Simulation summary

Hf₀.₅Zr₀.₅O₂ with the monoclinic P21/c structure and 12.5% cationic substitution by Ce, Hf₁₄Zr₁₄Ce₄O₆₄ SQS supercell, one configuration, matched to the polar phase's (001) plane at -2% biaxial strain, own lowest-energy orientation by HSE06 on r²SCAN+rVV10 geometries (remark: not checked against measurements; the monoclinic phase is strongly distorted) => calculated E_gap (counting any defect levels) 4.17 eV
polar o-HfO₂ co-doped on the cation sublattice with Gd (3.12%) and Ta (3.12%), no applied stress, one quasirandom Hf₃₀GdTaO₆₄ supercell, lowest-energy route found for polarity inversion of 32 f.u., path unconstrained by HSE06 on r²SCAN+rVV10 geometries (remark: 4f levels left out) => calculated E_gap (at the transition state) 5.38 eV
Mg-doped antipolar orthorhombic Pbca ZrO₂ with 3.12% Mg on the cation sites and 1.56% charge-compensating O vacancies on the O sites, Zr₃₁MgO₆₃ SQS supercell, one configuration, matched to the polar phase's (111) plane at 0% biaxial strain, own lowest-energy orientation by r²SCAN+rVV10 (remark: not checked against measurements) => calculated E_gap (counting any defect levels) 4.06 eV
Ca+Ta co-substituted rocksalt AlN (cation-site fractions: 25% Ca, 12.5% Ta), unstressed, disorder represented by a single Al₃₀Ca₁₂Ta₆N₄₈ quasirandom cell by r²SCAN+rVV10 (remark: the same calculation in HSE06 missed its lab check) => calculated E_gap (counting any defect levels) 1.87 eV
cation-deficient rocksalt ZnO with 4.17% Sc and 2.08% compensating vacancies on the cation sublattice, unstressed, disorder represented by a single Zn₄₅Sc₂O₄₈ quasirandom cell by HSE06 on r²SCAN+rVV10 geometries (remark: this method missed its lab check) => calculated E_gap (counting any defect levels) 2.85 eV
Hf₀.₅Zr₀.₅O₂:Ga (6.25 cat%) in the monoclinic P21/c phase with compensating V_O on 1.56% of sites, Hf₁₅Zr₁₅Ga₂O₆₃ SQS supercell, one configuration, matched to the polar phase's (001) plane at +3% biaxial strain, own lowest-energy orientation by HSE06 on r²SCAN+rVV10 geometries (remark: not checked against measurements) => calculated E_gap (counting any defect levels) 5.40 eV
polar orthorhombic (Pca21) HfO2 with Co on 6.25% of the cation sites and compensating vacancies on 3.12% of the O sites, stress-free, one quasi-random Hf30Co2O62 cell by hybrid DFT (HSE06) (remark: not checked against measurements) => calculated E_gap (counting any defect levels) 4.39 eV
a 5-layer stack of WSe2 in AbA CaC AbA CaC AbA stacking, sites lettered from the bottom, anions in capitals by rev-vdW-DF2 (remark: not checked against measurements) => calculated E_gap 1.06 eV
Pca2₁ HfO₂ with 6.25% Al on cation sites, compensated by vacancies on 1.56% of O sites, Hf₃₀Al₂O₆₃ SQS supercell, one configuration, matched to the polar phase's (111) plane at 0% biaxial strain, own lowest-energy orientation by DFT (LDA) (remark: not checked against measurements) => calculated E_gap (counting any defect levels) 3.77 eV
antiparallel MoSe₂-on-WSe₂ heterobilayer with AbA BaB stacking, anion positions in capital letters, lowest plane first, strained to remove the lattice mismatch by r²SCAN+rVV10 (remark: not checked against measurements) => calculated E_gap 1.31 eV
rock-salt MgO with 1 Be for Mg in 16 formula units, (001) film at 0% biaxial strain, space group R3m by HSE06 on r²SCAN+rVV10 geometries (remark: not checked against measurements) => calculated E_gap 6.52 eV
Li-doped antipolar orthorhombic Pbca ZrO₂ with 6.25% Li on the cation sites and 4.69% charge-compensating O vacancies on the O sites, unstressed, disorder represented by a single Zr₃₀Li₂O₆₁ quasirandom cell by DFT (r2SCAN) (remark: not checked against measurements) => calculated E_gap (counting any defect levels) 4.18 eV
yttrium- and fluorine-doped Hf₀.₅Zr₀.₅O₂ in the nonpolar Pbcn o-phase (6.25% of cation sites and 3.12% of anion sites, respectively), unstressed, disorder represented by a single Hf₁₅Zr₁₅Y₂O₆₂F₂ quasirandom cell by DFT (r2SCAN) (remark: not checked against measurements) => calculated E_gap (counting any defect levels) 5.04 eV
germanium-doped tetragonal-phase Hf₀.₅Zr₀.₅O₂ (P42/nmc), doping level 6.25% of cation sites, Hf₁₅Zr₁₅Ge₂O₆₄ SQS supercell, one configuration, matched to the polar phase's (001) plane at 0% biaxial strain, own lowest-energy orientation by r²SCAN+rVV10 (remark: not checked against measurements; the tetragonal cell is distorted, and is tetragonal only on average) => calculated E_gap (counting any defect levels) 4.85 eV
Ruddlesden-Popper Sr2TiO4, (001) film at 0% biaxial strain, space group I4/mmm by DD-PBE0 on r²SCAN+rVV10 geometries (remark: not checked against measurements) => calculated E_gap 3.82 eV
the 180° domain wall on (21-30) in wurtzite CdSe, an IDB* with a kink every 2½ cells, whose step moves those kinks, at +3% biaxial strain across the polar axis by r²SCAN+rVV10 (remark: not checked against measurements; small changes of the gap are unreliable) => calculated E_gap (of a single domain, on the supercell's k-mesh) 0.96 eV, calculated E_gap (with the walls, on the supercell's k-mesh) 0.96 eV, VBM shift relative to a single domain 0.02 eV, conduction band edge relative to a single domain's 0.02 eV